DFT results

Calculations on AuSbSSe [R3m] with PBE+D3 yield a frequency of the lowest Γ-point optical mode (negative values denote imaginary frequencies) of 34.29 1/cm.
Calculations on Li₄CSe₆O [P31m, #157] with MACE-MPA-0 (machine-learned potential) (remark: doubtful: it relaxed to a cell whose proportions differ from the given one's by over 8%) yield a frequency of the lowest Γ-point optical mode (negative values denote imaginary frequencies) of -143.5 1/cm.